Relaxed structures from a DFT study of Rh on Zr's site in HfZrO4 (P-1)

They can include metastable forms and reference structures, such as a clean host or a free molecule. Learned potentials proposed many of the starting structures, and made any amorphous part.

A periodic cell (Hf12O48RhZr11, charge +5, net moment 6 μB), relaxed in HSE06 with forces of up to 0.18 eV/Å left:
72
Lattice="-6.0065 5.1987 -5.2178 -6.0416 -5.2094 -5.2139 -3.3502 0.0228 10.493" pbc="T T T"
O -8.683 -0.862 -6.991
Rh -10.223 0.091 -6.979
Hf -7.315 -2.519 -6.236
O -9.28 1.527 -6.027
O -10.938 -0.954 -5.396
O -6.215 1.255 -5.159
O -6.273 -3.944 -5.03
O -11.614 1.477 -4.867
O -8.125 3.447 -4.487
O -8.101 -1.706 -4.419
Hf -9.765 -2.838 -4.088
Hf -9.864 2.486 -4.018
Zr -6.928 -0.175 -3.711
Zr -12.106 -0.248 -3.624
O -8.665 0.926 -3.461
O -5.405 -1.359 -2.716
O -10.458 -1.338 -2.708
O -5.222 3.909 -2.713
O -5.776 1.417 -2.506
O -10.965 1.377 -2.45
O -5.717 -3.965 -2.27
O -2.573 -0.974 -1.822
O -7.652 -0.748 -1.757
O -7.668 4.207 -1.845
O -12.797 -0.983 -1.738
Zr -9.434 0.182 -1.572
Zr -4.241 0.205 -1.529
Zr -14.466 0.211 -1.419
Hf -6.527 -2.312 -1.059
Hf -6.305 2.916 -1.064
Hf -11.473 -2.38 -1.045
O -8.21 -3.451 -0.77
O -8.106 1.759 -0.836
O -3.057 1.752 -0.813
O -9.992 -1.253 -0.089
O -4.91 -1.222 -0.09
O -10.427 1.282 0.11
O -5.349 1.362 0.138
O -7.165 3.466 0.803
O -12.312 -1.729 0.874
O -7.2 -1.733 0.869
Hf -8.925 -2.845 1.152
Hf -8.935 2.446 1.167
Zr -0.939 -0.271 1.518
Zr -11.108 -0.178 1.463
Zr -6.034 -0.145 1.555
O -7.797 0.879 1.798
O -2.561 0.894 1.839
O -7.77 -4.345 1.895
O -12.87 0.877 1.857
O -9.698 -1.357 2.568
O -4.476 -1.297 2.554
O -9.556 3.838 2.591
O -10.054 -3.902 2.823
O -10.122 1.328 2.76
O -4.874 1.358 2.759
O -6.783 -0.799 3.483
Zr -8.579 0.114 3.693
Zr -3.331 0.217 3.756
Hf -5.602 -2.352 4.186
Hf -10.638 2.838 4.169
O -7.229 1.701 4.426
O -7.297 -3.473 4.497
O -9.135 -1.287 5.158
O -3.978 -1.274 5.162
O -9.121 3.909 5.176
O -4.467 1.278 5.388
O -6.304 -1.736 6.074
Hf -8.026 -2.746 6.377
Hf -8.001 2.405 6.389
Zr -5.125 -0.217 6.795
O -6.854 0.859 7.017
